Crystal & Space group & Case & Method & Remark & Result \\
\hline
MnMo$_{2}$W & F$\bar{4}$3m, No. 216 & - & MS2 & - & density of electronic states g(E) within roughly 0.2 eV on either side of the Fermi level 0.778 states/eV per atom; average v$_{F}$ 3.502 10⁵ m/s \\
Cu$_{8}$Ag & I4/mmm, No. 139 & (001)-plane biaxial strain: +0.8% & PBEsol & doubtful: the k-mesh, or the interpolation on it, may be too coarse & density of electronic states g(E) within roughly 0.2 eV on either side of the Fermi level 0.301 states/eV per atom \\
V & Fddd & - & LDA & - & density of electronic states g(E) within roughly 0.2 eV on either side of the Fermi level 1.343 states/eV per atom; average v$_{F}$ 3.936 10⁵ m/s \\
ZrHf$_{2}$Mg & P4mm, No. 99 & - & WC & - & density of electronic states g(E) within roughly 0.2 eV on either side of the Fermi level 0.897 states/eV per atom; average v$_{F}$ 2.983 10⁵ m/s \\
tungsten hemiboride & I4/mcm, No. 140 & (110)-plane biaxial strain: +0.75% & HSE06 & - & density of electronic states g(E) within roughly 0.2 eV on either side of the Fermi level 0.434 states/eV per atom \\
In$_{2}$SiO & I$\bar{4}$2d, No. 122 & - & LDA & - & density of electronic states g(E) within roughly 0.2 eV on either side of the Fermi level 0.104 states/eV per atom \\
Al$_{3}$CoAg$_{2}$ & P4/mmm, No. 123 & at the lattice parameters of Ir$_{2}$CoAl$_{3}$ & PBEsol & - & density of electronic states g(E) within roughly 0.2 eV on either side of the Fermi level 0.403 states/eV per atom \\
AgIrZn2 & I-4m2 & - & LDA & - & density of electronic states g(E) within roughly 0.2 eV on either side of the Fermi level 0.455 states/eV per atom; average v$_{F}$ 5.809 10⁵ m/s \\
NbNiCuAl & F-43m & - & r²SCAN & - & density of electronic states g(E) within roughly 0.2 eV on either side of the Fermi level 0.531 states/eV per atom; average v$_{F}$ 3.955 10⁵ m/s; Voigt–Reuss–Hill shear modulus 57.14 GPa; Hill-averaged Young's modulus 155.2 GPa; elastic constant C$_{11}$ 221.9 GPa; elastic constant C$_{12}$ 163.0 GPa \\
Ti$_{3}$HfP$_{4}$ & Pm$\bar{3}$m, No. 221 & at the lattice parameters of HfZr$_{3}$P$_{4}$ & LDA & - & density of electronic states g(E) within roughly 0.2 eV on either side of the Fermi level 0.712 states/eV per atom \\
Si$_{2}$Se & Cmcm, No. 63 & at a pressure of 2 GPa & optB86b-vdW & - & density of electronic states g(E) within roughly 0.2 eV on either side of the Fermi level 0.040 states/eV per atom \\
CaAgMgSi2 & I-4m2 & on the lattice of CaAgZnSi2 & r²SCAN & - & density of electronic states g(E) within roughly 0.2 eV on either side of the Fermi level 0.180 states/eV per atom \\